Calculated properties

Task: estimate the r2SCAN result for Mn$_2$TaAl (Fm-3m).
Answer: G-modulus 75.1 GPa, Young's modulus 184 GPa, Poisson ratio 0.23, density 9.10 g/cm^3, hydrostatic bulk modulus 112 GPa and universal anisotropy 1.1

Task: estimate the r2SCAN result for KY$_2$CuS$_4$ (Cmcm).
Answer: stiffness matrix element C$_{44}$ 27.1 GPa, stiffness matrix element C$_{55}$ 33.0 GPa and stiffness matrix element C$_{66}$ 44.5 GPa

Task: estimate the r2SCAN result for LaPdHg (P-62m).
Answer: G-modulus 24.7 GPa, Young's modulus 67.4 GPa, Poisson ratio 0.36, density 10.4 g/cm^3, hydrostatic bulk modulus 82.1 GPa and universal anisotropy 0.21

Q: What does r2SCAN give for CaLaRh4In2 (P-6m2)?
A: The mean atoms-in-molecules (AIM) basin volume for Ca is 13.7 Å³, the mean atoms-in-molecules (AIM) basin volume for La is 20.7 Å³, the mean atoms-in-molecules (AIM) basin volume for Rh is 21.9 Å³ and the mean atoms-in-molecules (AIM) basin volume for In is 20.9 Å³.